Within r2SCAN+rVV10, polar orthorhombic (Pca21) ZrO₂ with Er on 6.25% of the cation sites and compensating vacancies on 1.56% of the O sites (in-plane lattice fixed to the polar phase's (111) plane at +2% biaxial strain, most stable orientation of this phase, one Zr₃₀Er₂O₆₃ special quasirandom structure) is found to have an average volume per cation of 34.96 Å³ and an average in-plane stress (positive = tensile, negative = compressive) of 5.8 GPa.
Within r2SCAN+rVV10, HfO₂:(Ba,W) in the polar Pca2₁ phase, on 3.12% and 3.12% of cation sites respectively (fully relaxed, one Hf₃₀BaWO₆₄ SQS, uniform switching through the tetragonal P4_2/nmc structure) (remark: the tetragonal structure is distorted) is found to have a transition-state volume per cation of 33.89 Å³ and a calculated VBM–CBM gap (at the transition state) of 3.24 eV.
wurtzite Al₀.₆₇Sc₀.₃₃N co-doped with Zn on 2.08% of cation sites and O on 2.08% of anion sites (σ = 0, Al₃₁Sc₁₆ZnN₄₇O SQS (one configuration), lowest path found for P reversal of 48 f.u., no constraint on the path) was studied in r2SCAN+rVV10, where its transition-state volume per cation equals 23.15 Å³, its (c/a)_TS equals 1.487 and its calculated VBM–CBM gap (at the transition state) equals 3.00 eV.
polar orthorhombic (Pca21) HfO2 with Ca on 6.25% of the cation sites and Ta on 12.5% of the cation sites (stress-free, one quasi-random Hf26Ta4Ca2O64 cell, uniform polarization reversal with oxygen crossing the cation planes, through Pbcm) was studied in r2SCAN+rVV10, where its transition-state volume per cation equals 32.52 Å³ and its calculated VBM–CBM gap (at the transition state) equals 3.66 eV.
Mg/Ge co-substituted wurtzite GaN with cation-site fractions of 25% Mg and 25% Ge (σ = 0, Ga₂₄Mg₁₂Ge₁₂N₄₈ SQS (one configuration), lowest path found for P reversal of 48 f.u., no constraint on the path) was studied in r2SCAN+rVV10, where its transition-state volume per cation equals 23.55 Å³, its (c/a)_TS equals 1.624 and its calculated VBM–CBM gap (at the transition state) equals 1.57 eV.
(Be, Zr)-codoped AlN in the rocksalt structure (8.33% and 8.33% of cation sites, respectively) (zero stress, one Al₄₀Be₄Zr₄N₄₈ special quasirandom structure (SQS)) was studied in r2SCAN+rVV10, where its average volume per cation equals 17.19 Å³.
Mg/V co-substituted wurtzite AlN with cation-site fractions of 8.33% Mg and 4.17% V (zero pressure, single Al₄₂Mg₄V₂N₄₈ SQS realization, uniform (no nucleation or domain walls) switching through the layered hexagonal structure) was studied in r2SCAN+rVV10, where its transition-state volume per cation equals 20.01 Å³, its (c/a)_TS equals 1.312 and its calculated VBM–CBM gap (at the transition state) equals 0.62 eV.
Within r2SCAN+rVV10, polar orthorhombic (Pca21) ZrO2 with Ce on 6.25% of the cation sites ((111) film at +1% biaxial strain, one quasi-random Zr30Ce2O64 cell, uniform polarization reversal with oxygen crossing the cation planes, through Pbcm) is found to have a transition-state volume per cation of 34.15 Å³ and a calculated VBM–CBM gap (at the transition state) of 2.35 eV.
polar orthorhombic (Pca21) HfO₂ with Lu on 6.25% of the cation sites and compensating vacancies on 1.56% of the O sites ((111) film, 0% biaxial strain, Hf₃₀Lu₂O₆₃ SQS cell, homogeneous polarization switching via Pbcm with O crossing the cation planes) was studied in r2SCAN+rVV10, where its transition-state volume per cation equals 32.82 Å³ and its calculated VBM–CBM gap (at the transition state) equals 3.75 eV.
Within r2SCAN+rVV10, antipolar orthorhombic (Pbca) ZrO2 with La on 6.25% of the cation sites and compensating vacancies on 1.56% of the O sites (clamped to the polar phase's (001) plane at +2% biaxial strain, in its own lowest orientation, one quasi-random Zr30La2O63 cell) is found to have an average volume per cation of 34.95 Å³ and an average in-plane stress (positive = tensile, negative = compressive) of 6.2 GPa.
AlN:Zn,Ti (8.33 and 8.33 cat%, respectively), layered hexagonal structure with the layers fixed flat (epitaxial constraint: wurtzite-phase (0001), biaxial strain +2%, single quasirandom configuration, Al₄₀Zn₄Ti₄N₄₈) was studied in r2SCAN+rVV10, where its average volume per cation equals 19.32 Å³, its lattice constant ratio (c/a) equals 1.362 and its average in-plane stress (positive = tensile, negative = compressive) equals -17.4 GPa.
Within r2SCAN+rVV10, Fe-substituted AlN in the zinc blende structure, with a Fe cation site fraction of 16.7% (zero stress, one Al₄₀Fe₈N₄₈ special quasirandom structure (SQS)) (remark: an electronic state is unsure) is found to have an average volume per cation of 21.22 Å³ and a M_tot per cell (spin only, FM start) of 40 μ_B.